DFT results

We ran optB88-vdW on Sc3AlIn2N6 (C2/m, No. 12) (remark: doubtful: it includes the strain energy of another functional's geometry) and found that its energy of mixing ΔE_mix (reference states: ScInN2 and ScAlN2, both in space group C2/m) is 47.51 meV/atom.